Crystal  Space group  Case  Method  Result  measured
MgBe₂Zn₂Te₅  R3m  -  hybrid DFT (HSE06)  computed smallest direct gap 2.803 eV  -
LiYI4  C2/m  -  r2SCAN+D3(BJ)  computed smallest direct gap 2.532 eV  -
TlGeGaF₆  P3  -  hybrid DFT (HSE06)  computed smallest direct gap 5.783 eV  -
KSnFI2  P21/m  -  PBEsol+D3  computed smallest direct gap 2.543 eV  -
SrMg2P2O8  R-3  -  hybrid DFT (HSE06)  computed smallest direct gap 7.427 eV  -
HfAuAl  F4̄3m  (001) in-plane biaxial strain of -0.5%  DFT (PBEsol)  computed smallest direct gap 0.639 eV  -
NaSr₂LaSe₄  P2/m  -  DFT (PBEsol)  computed smallest direct gap 1.405 eV  -
Al₃NP₂  P6₃mc  P = 2.5 GPa  r2SCAN+D4  computed smallest direct gap 0.632 eV  -
Ga3BAs4  P-4m2  -  DFT (r2SCAN)  computed smallest direct gap 0.826 eV  -
MgO  Fm-3m  +2% uniaxial strain along [001]  LAK  computed smallest direct gap 5.793 eV  unstrained MgO (Fm-3m): band gap = 7.8 eV (direct)
Sr₂ZnCdO₂S₂  Cm  -  DD-r2SCANH  computed smallest direct gap 4.133 eV  -
Tl₂BaSn₂Te₄  C2/m  uniaxial strain ∥ [010]: -3%  hybrid DFT (HSE06)  computed smallest direct gap 1.093 eV  -
CsCu₂BiCl₆  R3̄  P = 1.5 GPa  DFT (PBEsol)  computed smallest direct gap 2.189 eV  -
Hg₂ZnSTe₂  Cm  -  hybrid DFT (HSE06)  computed smallest direct gap 0.510 eV; hole mass (harmonic mean over directions) 0.121 m_e  -
NaLi2BiI6  R3  -1.5% biaxial strain in the (0001) plane  hybrid DFT (HSE06)  computed smallest direct gap 3.506 eV  -
MgScNO  P4/mmm  uniaxial strain ∥ [001]: +1.2%  DFT (LDA)  computed smallest direct gap 0.689 eV  -